DFT results

tetragonal Ti3CoLa2O10 (space group I-4m2, No. 119) / PBE+U / net moment 0.19 μB/atom
hexagonal aluminium phosphide (space group P63/mmc, No. 194) / optB88-vdW / volume 26.2 Å³/atom
orthorhombic Nb2TiHf2N5 (space group Immm, No. 71), biaxial ε_∥ = +2.25%, (010) plane / DFT-PBEsol / longest distance from Ti to its first shell of neighbours 2.195 Å / strain normal to the (010) plane -0.788 %
CaGa2 (space group I41/amd) / DFT-PBE / computed band gap 0.00 eV
tetragonal sodium cuprate(III) (space group P4/mmm, No. 123) / DFT-PBE / energy of formation -0.74 eV/atom
orthorhombic SnNiCuAu (space group Pmn21, No. 31) / MS2 / computed band gap 0.00 eV
rhombohedral ordered AlAs0.5Sb0.5 (space group R3m, No. 160) / PET-MAD-S 1.6 (machine-learned potential) / shear modulus (Hill average) 31.90 GPa / Young's modulus (Hill average) 80.77 GPa / elastic constant C11 103.2 GPa / elastic constant C12 35.41 GPa / elastic constant C13 30.76 GPa / elastic constant C33 118.0 GPa
orthorhombic AgPtCoRu (space group Pmmm, No. 47) / DFT-PBEsol / longest distance from Ru to its first shell of neighbours 2.744 Å